First-principles data

DFT-r2SCAN predicts that monoclinic LaO14P5 (space group P2_1/c) has a shear modulus of 34 GPa and a Young's modulus of 83 GPa.